1. NbMo3C2N2 in P3m1, O substituting for N (next to 3 Mo and 3 Nb), under +1.2% of biaxial strain in the (0001) plane, 1 in 8: DFT (PBE) ΔE_sub -0.91 eV
2. Na2MnCl4 in Pbam, (010) surface, 18.1 Å film: DFT (PBE) theoretical E_gap 2.08 eV
3. ZnMgSe2 in P63mc, No. 186, Sb replacing Mg (SbMg), 25% Sb doping: HSE06 hybrid DFT (remark: doubtful: the moment doesn't fit the electron count, so bands are partly filled on this k-mesh) theoretical largest gap near EF 0.290 eV, theoretical ε(lowest unoccupied) − ε(highest occupied) 0.000 eV, total magnetization of the cell 0.625 μB, maximum local spin moment 0.148 μB
4. zinc-blende AlAs in F-43m, (110) surface, 6.0 Å film: DFT (PBEsol) (remark: doubtful: it includes the strain energy of another functional's geometry) γ_surf 0.86 J/m²
5. MoTaN2 in P-3m1, No. 164: PET-MAD-S 1.6 (machine-learned potential) bulk modulus B0 289 GPa
6. ScInN2 in Cm, No. 8, O replacing N (ON) (site 2 of 6), substitution level 1/18: MACE-MPA-0 (machine-learned potential) ΔE_sub -2.87 eV
7. maslovite (BiPtTe), (001) face, thickness t = 6.8 Å: DFT (PBE) ionization potential (IP) 4.53 eV
8. AsPTe3, neutral Te-site vacancy (VTe) (next to 3 P) in a sheet, calculated in a cell of 30 atoms: revPBE+D3(BJ) (remark: doubtful: the k-mesh, or the interpolation on it, may be too coarse) theoretical ε(lowest unoccupied) − ε(highest occupied) 0.000 eV